First-principles data

r2SCAN-D4//ωB97X-D3(BJ) predicts that the electron-induced dipolar dissociation of gaseous ZrCl3(OSiH3) into Cl⁻ and ZrCl2(OSiH3)⁺ (remark: not checked against measurements) has a minimum energy thermochemically required for the reaction at 0 K of 8.69 eV.

r2SCAN+rVV10 predicts that the reaction Ga(acnac)2* + F* → Ga vacancy + GaF(acnac)2(g) (acnac = 4-iminopent-2-en-2-olate) at a top Ga atom (originally bonded to 3 F and 2 O) on fluorinated β-Ga2O3(010) with 11.6×10¹⁴ F/cm² (periodic surface cell, 1.37 nm² in area) (remark: not checked against measurements; a state may be metastable; the surface is metastable, as it has a lower form) has a desorption energy of the etching product of 5.44 eV.

r2SCAN-D4//PBE0-D3(BJ) predicts that the gas-phase reaction Li(OiPr) → LiH + Me2CO (remark: not checked against measurements) has a molar enthalpy of reaction, Δ_rH_m, at 298 K of 192.9 kJ mol⁻¹.

PBEsol + harmonic transition-state theory on rescaled r2SCAN geometries and vibrations predicts that N migration by the interstitial mechanism in TiSi [Pnma] (in the fastest direction, along [010], under 1 bar each of NH3 and H2, as if the solution stayed dilute and no compound formed) (remark: not checked against measurements) has a log10 P (permeability in atoms/m/s, T = 100 °C) of -7.6, a log10 P (permeability in atoms/m/s, T = 400 °C) of 6.3 and a log10 P (permeability in atoms/m/s, T = 800 °C) of 13.0.

PBEsol gives Cl substituting for Mo at the coincidence interface of tetragonal MoSi2(110) with Ti(0001) (areal solute density 1/0.71 nm⁻², commensurate 4:9 surface cells, θ = 0.1°, ε(Ti) = 2.8%, 2.5%) (remark: the same calculation in r2SCAN missed its lab check; an idealized interface, with no sites tried inside the Ti; the conductor would break within itself first) a Rice-Wang embrittlement energy per solute atom, signed negative for embrittlers and positive for cohesion enhancers, solute ending up on the MoSi2 fracture surface of -2.16 eV.

CCSD(T)//PBE0-D3(BJ) gives the gas-phase reaction VMe4 + NH3 → VMe3(NH2) + CH4 (remark: not checked against measurements) a molar enthalpy of reaction, Δ_rH_m, at 298 K of -117.0 kJ mol⁻¹.

r2SCAN on r2SCAN+rVV10 geometries gives the reaction Si-O + HF → Si-F + H-O of one molecule with one Si-O bond in glassy SiO2 (scission of a representative 1.63 Å bond, with 4 O around the attacked silicon and 2 Si subtending 128° at the leaving oxygen) (remark: not checked against measurements; a learned potential made the glass) an energy of the pre-reaction complex relative to the gas-phase molecule and the bare glass of -0.32 eV.

B2GP-PLYP-D3(BJ)//ωB97X-D3(BJ) predicts that gaseous CF3CHF (name: 1,2,2,2-tetrafluoroethyl radical) (remark: not checked against measurements) has an ionisation energy (vertical) of 10.37 eV, a vertical electron affinity of 0.57 eV and a first VDE of the corresponding monoanion of 2.29 eV.

PBE0-D3(BJ)//ωB97X-D3(BJ) gives gaseous Mg(allyl)⁺ (singlet, cation of: (allyl)magnesium) a ΔE(singlet → triplet) excluding zero-point energy of 0.32 eV.

harmonic transition-state theory on optB88-vdW//rev-vdW-DF2 gives the surface reaction Ti(NH2)Br4_ads → TiBr4_ads + NH2_ads at the N/Ti-terminated (100) surface of TiN (remark: the same calculation in rev-vdW-DF2 missed its lab check on barriers) a log10 k_fwd (s⁻¹) at 200 °C of 1.1, a log10 k_fwd (s⁻¹) at 300 °C of 3.1, a log10 k_fwd (s⁻¹) at 400 °C of 4.5 and a log10 of the site-normalized backward rate constant in s⁻¹ at unit coverages, 300 °C of 1.8.

ωB97M(2)//PBE0-D3(BJ) gives the gas-phase reaction SnMe2(OMe)2 → SnMe(OMe)2 + Me a bond dissociation enthalpy at 298 K of 290.9 kJ mol⁻¹.

PBEsol gives Ti at the Mo(110)/TiN(001) coincidence interface (one solute per 0.84 nm² of interface, lattice-matched at 12:10 surface cells with a 26.2° twist, mismatch strain of -1.9% and -4.1% taken up by TiN) (remark: not checked against measurements; an idealized interface, with no sites tried inside the TiN) a solute binding energy at the most stable site relative to a substitutional site in bulk Mo, negative if bound of -0.10 eV.

PBEsol ΔSCF on r2SCAN+rVV10 geometries predicts that an Al atom (in C2H7AlN; bonded to N and C, and to 2 N of the surface) of the adsorbed product of the step N-AlEt2* + NH3 → N-AlEt(NH2)* + C2H6 (earlier: AlEt3 monomer binds at N-H and loses Et as C2H6) on AlN(10-10) surface with every topmost Al capped by one NH2 and every topmost N by one H (adsorbate coverage of 1.08 per nm²) (remark: its lab check passed, but had no case like this; its calibration, in a metal, may not carry over; the product may have lower forms) has a BE(Al 2p3/2) relative to E_vac of the surface prior to adsorption (single-line experimental calibration) of 77.06 eV.

harmonic transition-state theory on RPBE//rev-vdW-DF2 predicts that the reaction BC* → B* + C* on Si-terminated tetragonal MoSi2(112) (remark: the saddle has no imaginary mode on a rigid slab; the surface itself rearranges) has a log10 k_fwd (s⁻¹) at 200 °C of -7.1, a log10 k_fwd (s⁻¹) at 300 °C of -3.6 and a log10 k_fwd (s⁻¹) at 400 °C of -1.1.

G₀W₀@r2SCAN + r2SCAN relaxation energies predicts that N at an interstitial site (N_{i}) in rhombohedral YOF [R-3m] (remark: a lower state may be missing; the host's gap may be too narrow; not converged with the cell's size; not checked against measurements) has an E(2+/1+) - E_VBM of 2.34 eV and an E(1+/1-) - E_VBM of 3.44 eV.

optB86b-vdW on r2SCAN geometries predicts that vacancy-mediated W diffusion in HfN [Fm-3m] (Hf sublattice, paired with V_Hf, rich limits at the elemental references or the onset of spontaneous vacancy formation, other compounds not considered) (remark: the same calculation in r2SCAN missed its lab check; diffusion in real samples may be far faster) has a diffusion activation energy at the equilibrium vacancy concentration under Hf-rich conditions of 5.80 eV and a diffusion activation energy at the equilibrium vacancy concentration under N-rich conditions of 4.14 eV.

rev-vdW-DF2//r2SCAN+rVV10 predicts that the reaction O-[C5H13O2Si]* + Hf(NMe2)4 → O-Hf(NMe2)3* + [C5H13O2Si]NMe2 (Hf(NMe2)4 = tetrakis(dimethylamido)hafnium) at a full inhibitor layer of trimethoxy(propyl)silane (bound by Si(nPr)(OMe)3 + H* → SiC5H13O2* + CH4O; 2.0 per nm²), less one molecule per cell, on amorphous WO3 with 4.1 OH/nm² (model of the native oxide on W) (1.46 nm² of surface per supercell) (remark: not checked against measurements; one patch of a glass that a learned potential made; the separated products may be too high) has an E(separated products) − E(separated reactants) of -0.40 eV.

ωB97M-V//ωB97X-D3(BJ) gives the gas-phase dissociation Ru(OH)⁻ → Ru + OH⁻ (remark: not checked against measurements; unsure, as CCSD(T) disagrees; a ground state's spin is unsure; an atom's spin-orbit lowering may be too small) a dissociation energy (T = 0 K) of 2.58 eV.

r2SCAN gives a F substitutional on C (FC) in zinc-blende SiC (q = +3) (remark: rough, as a distortion around the defect is nearly unstable) an on-site IFC of F (softest axis) of 3.2 eV/Å², an intermediate principal on-site spring constant k_mid of fluorine of 3.2 eV/Å² and an on-site force constant of F along the stiffest direction of 4.1 eV/Å².

HSE06 + transition-state theory with r2SCAN prefactors gives an O vacancy in amorphous InGaZnO4 of low density (5.24 g/cm³) (168-atom sample no. 7) (remark: a learned potential made the glass; not checked against measurements; corrected for the glass's own relaxation; a lower path may be missing) an activation energy of diffusion for the defect in the +2 charge state, 100–400 °C of 1.44 eV and a log10 D0 (cm²/s), q = +2, 100–400 °C of -0.1.

ωB97M-V/SMD//B3LYP-D4 with no outer waters predicts that the reaction [Zr(OH)4(H2O)2] + NH3 ⇌ [Zr(NH3)(OH)4(H2O)] + H2O in aqueous solution (remark: not checked against measurements, and ωB97M-V/SMD's mean absolute error on binding constants is 8.1 log units) has a logarithmic equilibrium constant log K at 25 °C of 2.4 and a ΔrG° at 25 °C of -13.5 kJ mol⁻¹.

HSE06//r2SCAN+rVV10 predicts that the reaction O(surface) + 2 HBr(g) → 2 Br(surface) + H2O(g) on initially bare wurtzite ZnO(10-10), after replacing 6.0 O per nm² by 2 Br each (1.34 nm² cell) (remark: not checked against measurements) has a mean energy of reaction for building up this coverage from zero of -1.99 eV and a mean ΔE_rxn from 4.5 nm⁻² up to this coverage of -1.14 eV.

CCSD(T) with measured sublimation enthalpies predicts that the reaction Ru(dmbd)(CO)3(g) + 6 (CH3)2NNH2(g) → Ru(s) + 6 CH3NCH2(g) + 6 HCN(g) + 3 CO(g) + 11 H2(g) (dmbd: 2,3-dimethylbutadiene) has a ΔH(298 K) of reaction of 9.40 eV.

r2SCAN-D4/SMD//B3LYP-D4 gives the aqueous cleavage of the Si-Cl bond of Si(OH)3-Cl by acid hydrolysis with H3O⁺ (3 further explicit waters, etchant at 1 mol/L, associative path) (remark: this method missed its lab check; probably too high, as the hydronium must stay beside the bond) a Gibbs free energy barrier at 25 °C (largest rise from the reactants or any preceding minimum) of 63.4 kJ mol⁻¹ and a lg(k/s⁻¹) per bond from Eyring theory at 25 °C and c(etchant) = 1 mol/L of 1.7.